Calculated properties

MgF<sub>2</sub>(110) surface, reaction Mg* + PMe3(g) → Mg(PMe3)* at a top Mg atom (originally bonded to 5 F), 1.58 nm² surface cell | r2SCAN+rVV10 (remark: not checked against measurements) | energy change on ligand uptake -1.42 eV
m-HfO<sub>2</sub>(-111) fluorinated to 18.3 F per nm², reaction Hf(CO)* + CO(g) → Hf(CO)2* at a top Hf atom (originally bonded to already come out onto the surface, 6.3 Å from its site, and has 6 F), rebuilt surface, 1.31 nm² simulation cell | RPBE//r2SCAN+rVV10 (remark: not checked against measurements; a state may be metastable; the surface has many rebuilt forms, and lower ones may exist; the surface is metastable, as it has a lower form) | energy change on ligand uptake -0.35 eV
InF<sub>3</sub>(01-12) surface, reaction InI* + F* + SiI4(g) → InI2* + SiFI3(g) at a top In atom (originally bonded to 6 F), 1.17 nm² surface cell | r2SCAN+rVV10 (remark: not checked against measurements; a state may be metastable) | energy change on ligand uptake -0.56 eV
(01-12) face of α-AlF<sub>3</sub> after addition of one AlF<sub>3</sub> formula unit, reaction Al(NMe2)2* + F* + Ga(NMe2)3(g) → Al(NMe2)3* + GaF(NMe2)2(g) at the added Al atom (originally bonded to 5 F), 1.92 nm² surface cell | ωB97M-V//r2SCAN+rVV10 (remark: not checked against measurements) | energy change on ligand uptake 0.53 eV
chlorinated monoclinic HfO2(-111), with 9.2 Cl per nm², reaction Hf* + Cl* + CH3SH(g) → Hf(SCH3)* + HCl(g) at a top Hf atom (originally bonded to 4 O and 3 Cl), 1.31 nm² cell | rev-vdW-DF2//r2SCAN+rVV10 (remark: not checked against measurements; includes the strain of a crowded layer; may include a rearrangement of the surface) | energy change on ligand uptake -0.22 eV
β-ZrF<sub>4</sub>(100) slab, reaction ZrCl3* + F* + SiCl4(g) → ZrCl4* + SiFCl3(g) at a top Zr atom (originally bonded to 6 F), 1.54 nm² surface cell | r2SCAN+rVV10 (remark: not checked against measurements; a state may be metastable) | energy change on ligand uptake 0.26 eV
ScF3(100) at its sixfold site, reaction Sc* + F* + HCl(g) → ScCl* + HF(g) at a top Sc atom (originally bonded to 6 F), 1.62 nm² cell | rev-vdW-DF2//r2SCAN+rVV10 (remark: not checked against measurements) | energy change on ligand uptake 0.13 eV
fluorine-terminated rutile SnO<sub>2</sub>(110) at 9.3 F nm⁻², reaction SnCl3* + F* + HCl(g) → SnCl4* + HF(g) at a top Sn atom (originally bonded to 5 O and 1 F), 1.29 nm² surface cell | r2SCAN+rVV10 (remark: not checked against measurements; a state may be metastable; sensitive to the slab's thickness; the last uptake includes an O atom's return to its site) | energy change on ligand uptake 0.72 eV